formula  symmetry  system  method  remark  result
ordered AlP0.4As0.4Sb0.2 (11-20) surface  R3m, #160  film 8.0 angstroms in thickness  revTPSS  -  theoretical bandgap energy 0.96 eV
barium selenide Ba2Se3  I41md, #109  (110) surface plane, film 10.7 angstroms in thickness  HISS+SOC  -  conduction band minimum below the vacuum level 3.13 eV
ordered Ga0.75Al0.25As0.125Sb0.875  Cm, #8  -  OFR2  doubtful: it includes the strain energy of another functional's geometry  formation energy -0.20 eV per atom
intermetallic HfZrRuCo (110) surface  F-43m, #216  film 9.0 angstroms in thickness  r2SCAN  -  DOS within ~0.2 eV of EF 0.565 states/eV per atom; spin polarization near EF -5.01 %; max. atomic spin moment ms 1.431 μB